DFT results

compound; symmetry; method; remark; mixing energy relative to CsRbClBr and CsRbClI in the P4mm structure [meV atom⁻¹]
Cs3Rb3Cl3IBr2; Cmm2, orthorhombic; HSE06+D4; doubtful: it includes the strain energy of another functional's geometry; 4.384